First-principles data

1. Mg4O5V in C2/m, No. 12, temperature: 300: r²SCAN+U (remark: without scattering by spins) directionally averaged isotopically pure lattice thermal conductivity κ_lat at 300 K from the Boltzmann transport equation with r²SCAN+U 30.28 W m⁻¹ K⁻¹, κ_L along a at 300 K (BTE, r2SCAN+U) 27.55 W m⁻¹ K⁻¹, lattice thermal conductivity along the c axis at 300 K (BTE, r2SCAN+U) 25.71 W m⁻¹ K⁻¹
2. CaFeO10Si4 in P4/ncc, No. 130: r²SCAN+U (remark: without scattering by spins) directionally averaged isotopically pure lattice thermal conductivity κ_lat at 300 K from the Boltzmann transport equation with r²SCAN+U 1.70 W m⁻¹ K⁻¹